First-principles data

1. ordered Hf$_{0.75}$Zr$_{0.25}$O$_{2}$ in I$\bar{4}$2m, #121: r2SCAN+rVV10 mass per unit volume 9.46 g/cm³, E$_{compound}$ − E$_{competing}$ phases 37 meV per atom, E$_{coh}$ per atom 7.88 eV/atom
2. HfZr$_{2}$Mn$_{8}$Al in Cm, #8: r2SCAN mass per unit volume 7.16 g/cm³, E$_{compound}$ − E$_{competing}$ phases 50 meV per atom, E$_{coh}$ per atom 4.08 eV/atom, density of states at the Fermi level 0.84 per eV per atom